Calculations on manganese telluride (#36) (+2.4% uniaxial strain along [100], other dimensions held) with DFT-PBEsol yield a magnetization M of 0.00 Bohr magnetons per atom.